We ran r2SCAN+rVV10 on rev-vdW-DF2 geometries on an ordered monolayer of the thiol C10H5F17S (R-SH → RS* + ½ H2, R = 1H,1H,2H,2H-perfluorodecyl) on clean (110) facet of NiAl (remark: not checked against measurements; a small difference, which magnifies errors) and found that its energy change per molecule added on taking the packing density from 2.47 to 2.89 per nm² (negative if energy is released) is -2.2 eV and its energy change per molecule added on taking the packing density from 2.89 to 3.46 per nm² (negative if energy is released) is -2.6 eV.